DFT results

* O vacancy near the interface, SiO₂ on Si₃N₄, at a depth of 2.7 Å in amorphous SiO₂ from interface 1, 2-fold coordinated by Si: HSE06 (remark: one site in one model; shallow levels aren't counted) thermodynamically stable charge state with E_F at the valence band maximum of amorphous Si₃N₄ 2 e, thermodynamically stable charge state for E_F at the a-Si₃N₄ CBM -1 e